DFT results

## SnIn in C2/m, (010) surface, 11.8 Å film
DFT-r2SCAN results
surface energy: 0.31 J/m2